DFT results

rhombohedral Sb2TeSe2(0001)/cuprite Cu2O(111) heterostructure; r2SCAN+rVV10 with HSE06 band edges (remark: this method missed its lab check); valence band lineup (Sb2TeSe2 measured from Cu2O) 0.30 eV
trigonal SrMg2Bi2(0001)/chalcopyrite MgGeAs2(110) heterostructure; r2SCAN+rVV10 with HSE06 band edges (remark: this method missed its lab check); valence band lineup (SrMg2Bi2 measured from MgGeAs2) 0.83 eV
body-centered cubic Ag3PO4(100)/tetragonal Pb2ZrTiO6(110) [perovskite (100)] heterostructure; r2SCAN+rVV10 with HSE06 band edges; valence band lineup (Ag3PO4 measured from Pb2ZrTiO6) -0.28 eV; conduction band lineup (Ag3PO4 measured from Pb2ZrTiO6) -1.62 eV
I-42d MgSiAs2(001) on F-43m InP(100), fit 2; r2SCAN+rVV10 (remark: not checked against measurements); valence band lineup (MgSiAs2 measured from InP) 0.05 eV
spinel MgSc2S4(110)/cubic C(110) heterostructure; r2SCAN+rVV10 with HSE06 band edges; valence band lineup (MgSc2S4 measured from C) -0.19 eV; conduction band lineup (MgSc2S4 measured from C) -2.88 eV
I-42d ZnSnSb2(101) on I-42d AgAlTe2(101), fit 2; r2SCAN+rVV10 with HSE06 band edges (remark: this method missed its lab check); valence band lineup (ZnSnSb2 measured from AgAlTe2) 0.59 eV
tetragonal BaTiO3(110)/tetragonal Ga2AsP(100) [zincblende (110)] heterostructure; r2SCAN+rVV10 with HSE06 band edges; valence band lineup (BaTiO3 measured from Ga2AsP) -3.16 eV; conduction band lineup (BaTiO3 measured from Ga2AsP) -1.64 eV
rhombohedral Bi2Te3(0001)/B1 MgO(100) heterostructure; r2SCAN+rVV10 with HSE06 band edges; valence band lineup (Bi2Te3 measured from MgO) 1.15 eV; conduction band lineup (Bi2Te3 measured from MgO) -5.46 eV
cubic AlAs(110)/cubic PbSe(100) heterostructure; r2SCAN+rVV10 with HSE06 band edges (remark: this method missed its lab check); valence band lineup (AlAs measured from PbSe) -0.09 eV; conduction band lineup (AlAs measured from PbSe) 1.73 eV
chalcopyrite-type ZnSnSb2(110)/orthorhombic FeSe2(001) heterostructure; r2SCAN+rVV10 with HSE06 band edges; valence band lineup (ZnSnSb2 measured from FeSe2) 0.74 eV; conduction band lineup (ZnSnSb2 measured from FeSe2) -0.51 eV
tetragonal MgH2(101)/zircon-type NbBO4(110) heterostructure; r2SCAN+rVV10 with HSE06 band edges; valence band lineup (MgH2 measured from NbBO4) 0.76 eV; conduction band lineup (MgH2 measured from NbBO4) 1.32 eV
trigonal La2O2S(0001)/orthorhombic FeSe2(010) heterostructure; r2SCAN+rVV10 with HSE06 band edges; valence band lineup (La2O2S measured from FeSe2) -1.15 eV; conduction band lineup (La2O2S measured from FeSe2) 1.38 eV
cubic GaSb(100)/tetragonal InGaSb2(001) [zincblende (100)] heterostructure, fit 4; r2SCAN+rVV10 with dielectric-dependent hybrid r2SCAN band edges (remark: not checked against measurements); valence band lineup (GaSb measured from InGaSb2) -0.08 eV
orthorhombic BiNbO4(010)/mullite-type Bi2Al4O9(010) heterostructure; r2SCAN+rVV10 with HSE06 band edges (remark: this method missed its lab check); valence band lineup (BiNbO4 measured from Bi2Al4O9) -0.03 eV; conduction band lineup (BiNbO4 measured from Bi2Al4O9) 0.19 eV
trigonal CaMg2Bi2(10-11)/orthorhombic FeSe2(010) heterostructure; r2SCAN+rVV10 with HSE06 band edges; valence band lineup (CaMg2Bi2 measured from FeSe2) 0.99 eV; conduction band lineup (CaMg2Bi2 measured from FeSe2) -0.06 eV
cubic CuCl(110)/cubic Si(110) heterostructure, fit 2; HSE06 (remark: this method missed its lab check); valence band lineup (CuCl measured from Si) 0.42 eV
hexagonal PrBr3(10-10)/cubic InSb(111)A heterostructure; r2SCAN+rVV10 with HSE06 band edges (remark: 4f levels left out); valence band lineup (PrBr3 measured from InSb) -3.71 eV; conduction band lineup (PrBr3 measured from InSb) 0.54 eV
cubic GaSb(100)/tetragonal ZnSnAs2(100) heterostructure, fit 3; HSE06 (remark: not checked against measurements); valence band lineup (GaSb measured from ZnSnAs2) 0.47 eV; conduction band lineup (GaSb measured from ZnSnAs2) 0.46 eV
quartz-type AlAsO4(01-12)/wolframite-type InNbO4(010) heterostructure; r2SCAN+rVV10 with HSE06 band edges (remark: this method missed its lab check); valence band lineup (AlAsO4 measured from InNbO4) -0.08 eV
Fm-3m CrN(100) on R-3m Cs2O(10-14); r2SCAN+rVV10 with HSE06 band edges (remark: this method missed its lab check); valence band lineup (CrN measured from Cs2O) 1.29 eV; conduction band lineup (CrN measured from Cs2O) 0.62 eV
F-43m InAs(100) on I-42d ZnSnAs2(100), fit 3; r2SCAN+rVV10 with HSE06 band edges (remark: not checked against measurements); valence band lineup (InAs measured from ZnSnAs2) -0.11 eV; conduction band lineup (InAs measured from ZnSnAs2) -0.46 eV
I4/mmm SrO2(001) on Pnma Cd2GeAs4(001); r2SCAN+rVV10 with HSE06 band edges; valence band lineup (SrO2 measured from Cd2GeAs4) -1.70 eV; conduction band lineup (SrO2 measured from Cd2GeAs4) 2.27 eV
rhombohedral GeTe(11-20)/tetragonal CuGaTe2(110) heterostructure; r2SCAN+rVV10 with HSE06 band edges (remark: this method missed its lab check); valence band lineup (GeTe measured from CuGaTe2) 0.37 eV; conduction band lineup (GeTe measured from CuGaTe2) -0.23 eV
rhombohedral Bi2Te3(0001)/hexagonal WSe2(0001) heterostructure; r2SCAN+rVV10 with HSE06 band edges; valence band lineup (Bi2Te3 measured from WSe2) -0.17 eV; conduction band lineup (Bi2Te3 measured from WSe2) -1.48 eV